{"compound": "Ga3B2NP4", "space_group": "R3m", "system": "(11-20) surface, 5.2 Å film", "method": "HISS+SOC", "computed band gap [eV]": 0.85}
{"compound": "orthorhombic VPd6Cu5", "space_group": "Cmmm, orthorhombic", "method": "DFT-r2SCAN", "density of states within about 0.4 eV of the Fermi level [states/eV per atom]": 0.572}
{"compound": "SrMg6Ga2", "space_group": "P4/mmm", "system": "In substituting for Mg (site 1 of 3), 1 in 24", "method": "PBEsol+D3(BJ)", "density of states within about 0.4 eV of the Fermi level [states/eV per atom]": 0.399}
{"compound": "(010)-oriented monoclinic Ba3Ag2Sn2 surface", "space_group": "C2/m, monoclinic", "system": "7.4 Å film", "method": "DFT-PBEsol", "work function [eV]": 2.93}
{"compound": "orthorhombic In2SnTeO8", "space_group": "Cmmm, orthorhombic", "method": "DFT-PBEsol", "hole mass (harmonic mean over directions) [m_e]": 1.509, "shear modulus (Hill average) [GPa]": 71.70, "Young's modulus (Hill average) [GPa]": 188.3, "Poisson's ratio (Hill average)": 0.313, "longitudinal speed of sound in a polycrystal [km/s]": 6.269}
{"compound": "tetragonal MgSc2Au", "space_group": "P4/mmm, tetragonal", "system": "neutral Mg antisite on the Au site, 32-atom cell", "method": "DFT-HSE06", "density of states within about 0.4 eV of the Fermi level [states/eV per atom]": 0.383}
{"compound": "(0001)-oriented rhombohedral Ta4Mo surface", "space_group": "R-3m, rhombohedral", "system": "14.1 Å film", "method": "DFT (LDA)", "work function [eV]": 3.93}
{"compound": "tetragonal Fe2CoPt3", "space_group": "P4/mmm, tetragonal", "method": "r2SCAN+rVV10", "remark": "doubtful: it includes the strain energy of another functional's geometry", "formation energy [eV/atom]": -0.27}